Formula & Space group & Method & Result \\
\hline
KIn₂F₇ & Immm & DFT-r2SCAN & distance between the nearest indium and fluorine atoms 2.08 Å; distance between the nearest potassium and fluorine atoms 2.75 Å \\
ordered Cs₁.₅Rb₀.₅NpTe₃ & C2/m & r2SCAN+rVV10 & distance between the nearest neptunium and tellurium atoms 2.91 Å; distance between the nearest rubidium and tellurium atoms 3.52 Å; distance between the nearest cesium and tellurium atoms 3.64 Å \\